marcasite-type ruthenium diphosphide (Pnnm), cobalt at the ruthenium position (Co_Ru), 25% Co
functional: r2SCAN
net magnetic moment of the simulation cell (spin only): 1 μB
largest single-site spin moment (m_max): 0.745 μB

Y3Sc2Al2N7 (R3m), oxygen at the nitrogen position (O_N) (site 2 of 7), 1 in 21
functional: HSE06
remark: doubtful
net magnetic moment of the simulation cell (spin only): 0.500 μB
largest single-site spin moment (m_max): 0.053 μB

YF3 (yttrium trifluoride) (Pnma), titanium at the yttrium position (Ti_Y), 25% Ti
functional: BLYP
net magnetic moment of the simulation cell (spin only): 1 μB
largest single-site spin moment (m_max): 0.914 μB

HfZrTi2O8 (Cm), aluminum at the titanium position (Al_Ti) (site 1 of 2), 1 in 6
functional: r2SCAN
net magnetic moment of the simulation cell (spin only): 1 μB
largest single-site spin moment (m_max): 0.248 μB

HfNBr (hafnium nitride bromide), neutral bromine vacancy defect (Vac_Br) in a sheet, 24-atom cell
functional: PBEsol
remark: doubtful: the moment doesn't fit the electron count, so bands are partly filled on this k-mesh
net magnetic moment of the simulation cell (spin only): 0.784 μB
largest single-site spin moment (m_max): 0.123 μB

rhombohedral BaTiO3 (R3m), N substituting for O, 1 in 21
functional: r2SCAN+rVV10
net magnetic moment of the simulation cell (spin only): 1 μB
largest single-site spin moment (m_max): 0.616 μB

GaAl3N4 (Pm), carbon at the nitrogen position (C_N) (site 1 of 4), 1 in 16
functional: PBE
net magnetic moment of the simulation cell (spin only): 0.999 μB
largest single-site spin moment (m_max): 0.282 μB

MnNiF4 (Cmmm), neutral manganese-on-nickel antisite (Mn_Ni), 24-atom cell
functional: PBEsol
net magnetic moment of the simulation cell (spin only): 9 μB
largest single-site spin moment (m_max): 4.038 μB

NaI (sodium iodide) (Fm-3m), tellurium at the iodine position (Te_I), 25% Te
functional: WC
net magnetic moment of the simulation cell (spin only): 1 μB
largest single-site spin moment (m_max): 0.701 μB

TaNbV2O10 (P4), nitrogen at the oxygen position (N_O) (site 4 of 4), 1 in 20
functional: PBE
remark: doubtful
net magnetic moment of the simulation cell (spin only): 1 μB
largest single-site spin moment (m_max): 0.812 μB

Mg3CdZn2O6 (Cm), neutral Zn vacancy (site 1 of 2), 36-atom cell
functional: PBEsol+D3(BJ)
net magnetic moment of the simulation cell (spin only): 2 μB
largest single-site spin moment (m_max): 0.385 μB

graphite (carbon) (P6_3/mmc), neutral carbon interstitial (C_i), 48-atom cell
functional: rev-vdW-DF2
remark: doubtful
net magnetic moment of the simulation cell (spin only): 0.244 μB
largest single-site spin moment (m_max): 0.019 μB